DFT results

Formula; Symmetry; Functional; Result
TiRh6Zn5; Cmmm, #65; r2SCAN; "modulus of rigidity (G) 83.2 GPa; elastic modulus (E) 219 GPa; Poisson ratio 0.32; volumetric mass density 10.2 g/cm^3; K 200 GPa; universal anisotropic index 0.43"
TiTaN; Pnma, #62; HSE06; computed fundamental gap including spin–orbit effects 0.00 eV
Na2MnSiO4(CO3); P21/m, #11; HSE06; computed direct gap Eg^dir 3.41 eV
YMgAu4Ga2; R-3m, #166; r2SCAN; "Y 4d partial density of states at the Fermi level per eV per Y atom 0.69; Au 5d partial density of states at the Fermi level per eV per Au atom 0.077; Ga 4s partial density of states at the Fermi level per eV per Ga atom 0.067; Ga 4p partial density of states at the Fermi level per eV per Ga atom 0.46"